Compound & Symmetry & Functional & Result \\
\hline
ScMn2B6 & Immm & DFT (r2SCAN) & per-atom electron population of the occupied Sc(3d) states 1.7; centre of gravity of the occupied Sc 3d states with respect to the Fermi energy -3.04 eV; per-atom electron population of the occupied Mn(3d) states 5.8; centre of gravity of the occupied Mn 3d states with respect to the Fermi energy -2.91 eV; per-atom electron population of the occupied B(2p) states 2.6; centre of gravity of the occupied B 2p states with respect to the Fermi energy -5.35 eV \\
zvyagintsevite (Pd$_{3}$Pb) & - & DFT (r2SCAN) & ⟨V$_{Bader}$⟩(Pd) 16.6 Å³; ⟨V$_{Bader}$⟩(Pb) 17.7 Å³ \\
FeTeCl$_{7}$ & #1 & r²SCAN+U+rVV10 & effective electron mass along a direction 9° from [010] 22 mₑ; m$_{e}$* at 20° from [10−1] 40 mₑ \\
Pt$_{7}$ZnGe$_{2}$Bi$_{2}$ & #139 & DFT (r2SCAN) & E$_{f}$ -0.32 eV atom⁻¹ \\
La$_{2}$Ag$_{3}$In$_{4}$Al & #115 & DFT (r2SCAN) & optical dielectric constant (real part, 633 nm) -2.7; ε″(633 nm) 17 \\
Au$_{4}$GeBi$_{5}$ & #12 & r²SCAN+rVV10 & ⟨V$_{Bader}$⟩(Au) 23.3 Å³; ⟨V$_{Bader}$⟩(Ge) 15.7 Å³; ⟨V$_{Bader}$⟩(Bi) 29.2 Å³ \\
KHfON & #29 & hybrid DFT (HSE06) & computed minimum vertical gap between the valence and conduction bands 4.30 eV; computed E$_{g}$^SOC 4.30 eV; computed spin-orbit-corrected direct band-gap energy 4.30 eV \\
YbBr$_{3}$ & #12 & r²SCAN+rVV10 & magnetic moment per atom 0.00 μB/atom \\
HoMn$_{2}$ & #227 & DFT (r2SCAN) & largest sphere-integrated spin magnetic moment (4f moments omitted) 3.83 Bohr magnetons; energy difference E$_{non}$-AM − E$_{AM}$ between the most stable non-altermagnetic and altermagnetic orders -25 meV per magnetic atom \\
FeCoP & #189 & DFT (r2SCAN) & cell volume per atom 10.8 A^3/atom \\
C$_{34}$H$_{26}$Co$_{2}$N$_{8}$O$_{10}$ & #2 & r²SCAN+rVV10 shifted to the HSE06 gap & refractive index in the long-wavelength limit 1.72; electronic dielectric constant 2.95; real refractive index (589 nm) 1.75; static electronic birefringence 0.277; birefringence value (Δn) at λ = 589 nm 0.302; Abbe number 26 \\
Zn$_{3}$GaAlSe$_{6}$ & #146 & DFT (r2SCAN) & bulk modulus B$_{0}$ 46 GPa \\
ErAsSe & #62 & DFT (r2SCAN) & mean Bader charge on erbium atoms 1.82 e; mean Bader charge on arsenic atoms -0.57 e; mean Bader charge on selenium atoms -1.25 e \\
La$_{4}$Ag$_{3}$Au & #6 & DFT (r2SCAN) & unscreened Drude plasma frequency ħω_p 2.43 eV; smallest principal value of unscreened ħω_p 2.24 eV; lowest-energy plasmon 10.88 eV; −ε$_{1}$/ε$_{2}$ at 633 nm 0.66; solar absorptance α$_{s}$ (opaque) 39 %; light transmittance τ$_{v}$ of a 10 nm layer 39 % \\
CaAl$_{2}$SiO$_{6}$ & #15 & DFT (r2SCAN) & conduction-band effective mass at 16° from the normal to the (001) plane 0.50 mₑ; electron effective mass perpendicular to that direction 0.48 mₑ \\
ScZrCS & #164 & DFT (r2SCAN) & E$_{f}$ -1.55 eV atom⁻¹ \\